reaction Rh(acac)(cod)* + O* → Rh(cyclo[CH2CH2CHCHCH2CHCHCH])(acac)* + OH* on Rh(211), acac: acetylacetonate, cod: 1,5-cyclooctadiene by r²SCAN+rVV10//rev-vdW-DF2 (remark: the same calculation in rev-vdW-DF2 missed its lab check; the barrier may be far too high, as the path may not begin at the reactant's lowest pose; the slab's lower magnetic state isn't used) => activation energy relative to the separately adsorbed reactants 1.67 eV